Simulation summary

crystal; space group; system; theory; remark; result; lab value
Ba2Se2S; Cmc2_1; -; hybrid DFT (HSE06); doubtful: it includes the strain energy of another functional's geometry; energy of mixing from Ba2Se3 and Ba2S3 in the Cmc21 structure -23.05 meV/atom; -
Ga2NiPtCa; I-4m2; -; DFT (PBEsol); -; "density of states within about 0.2 eV of the Fermi level 0.472 states/eV per atom; shear modulus (Hill average) 35.57 GPa; Young's modulus (Hill average) 95.12 GPa; elastic constant C11 115.9 GPa; elastic constant C12 77.86 GPa; elastic constant C13 87.02 GPa"; -
SnZn2AuCa; I4mm; -; LAK; -; density of states within about 0.2 eV of the Fermi level 0.389 states/eV per atom; -
IrPtSi; P4/nmm; on the lattice of PtNiSi; hybrid DFT (HSE06); -; calculated band gap 0.00 eV; -
ordered Hg0.5Cd0.5SnSb2; I-4; -; DFT (PBEsol); -; formation energy 0.03 eV per atom; -
CuAu-ordered Ga0.5Al0.5N; P-4m2; +2.25% shear strain between [100] and [001]; MACE-MPA-0 (machine-learned potential); -; "energy relative to the unstrained cell 2.766 meV/atom; shear stress 3.547 GPa"; -
AlSb; F-43m; +0.75% biaxial strain in the (110) plane; AM05; -; calculated band gap 1.18 eV; unstrained AlSb (zincblende, F-43m): band gap = 1.6 eV (0 K)
Sr5Sb2OTe; P4/mmm; -; DFT (PBEsol); -; elastic Debye temperature 240.1 K; -
CuRuNb2; Cmmm; -; SevenNet-0 (machine-learned potential); without LO-TO splitting; highest zone-center phonon frequency 215 cm⁻¹; -
GaScNa2S4; I-4; -; DFT-LDA; -; volume 23.2 Å³ per atom; -
TaO2; P-3m1; -; r2SCAN+D3(BJ); -; lowest optical phonon at the zone centre (negative if imaginary) 326.8 cm⁻¹; -
BiMgRb; P4/nmm; -1.5% biaxial strain in the (110) plane; DFT (PBEsol); -; lowest optical phonon at the zone centre (negative if imaginary) 51.86 cm⁻¹; -